Calculated properties

Formula; Space group; Theory; Formation energy per atom [eV atom⁻¹]
SmPaC2; R-3m; r2SCAN meta-GGA; -0.48
SrAgSi; P63/mmc; r2SCAN meta-GGA; -0.36